| Compound | Symmetry | Method | Result |
|---|---|---|---|
| Rb₂KErCl₆ | P2₁/c | r2SCAN+rVV10 | electron effective mass m* 3.40 m_0 |
| Bi₂AlSe₂BrCl₄ | P-1 | r2SCAN+rVV10 | dE_g/dP 27.2 meV/GPa; calculated band-gap deformation potential dE_g/d ln V -0.63 eV; calculated hydrostatic deformation potential of the lowest direct gap (dE/d ln V) -0.74 eV; bulk modulus B 23.0 GPa |